r²SCAN gives trigonal BaGeTeO<sub>6</sub> in P312, no. 149 (evaluated at temperature T = 600 K) a lattice thermal conductivity within one 100 nm grain (a) of 4.1 W/(m K), a lattice thermal conductivity within one 100 nm grain (b) of 4.1 W/(m K) and a lattice thermal conductivity within one 100 nm grain (c) of 1.7 W/(m K).